{"formula": "monoclinic RbHS", "sg": "P2₁/m, #11", "xc": "r2SCAN+D3(BJ)", "computed band-gap energy [eV]": 3.74}